Computed values

Al at the [1-10] Σ11 (113) symmetric tilt grain boundary in bcc Mo, solute swapped for a Mo atom 2.7 Å from the plane of the boundary, one per 0.99 nm² of boundary area by r2SCAN meta-GGA (remark: this method missed its lab check) → energy change on moving the solute from a substitutional site in bulk Mo to the segregation site -0.02 eV